DFT results

PBEsol on HSE06 geometries run on gallium(III) nitride, defect pair of Al on the Ga site and Cd on the Ga site, charge 0, spin 1/2, about Cs symmetry, nucleus: Ga with 4 N at 1.94 to 1.95 Å, 3.52 Å from the atom with the most spin (remark: the isotropic part lacks core polarization) finished: isotropic ⁶⁹Ga hyperfine coupling a = -14.2 MHz, axial ⁶⁹Ga hyperfine coupling b (A∥ = a + 2b) = 0.56 MHz